DFT results

| compound | system | theory | remark | result |
|---|---|---|---|---|
| amorphous InGaZnO4 | In atom (bonded to 6 O; 3.46 Å from the defect) at interstitial H (charge -1; as H on metal; nearest metals Zn at 1.6 Å, In at 2.1 Å, Zn at 2.8 Å, In at 3.0 Å and Ga at 3.3 Å) | LAK on r2SCAN geometries | such values missed their lab check, which had only other elements; a learned potential made the glass; usually not the lowest form at this charge; the sign means little, as η is near 1 | QCC C_Q for In-115 197 MHz |
| the (101)[010] symmetric tilt grain boundary in C11b WSi2 | - | PBEsol+SOC + Landauer transport | the same calculation in r2SCAN missed its lab check on pure metals' clean boundaries; sensitive to the cell, as the crystal has few channels | RA product 3.13 fΩ m²; mean electron reflection probability 32.0 %; G/A (Landauer) 0.1023 ×10¹⁵ S/m² |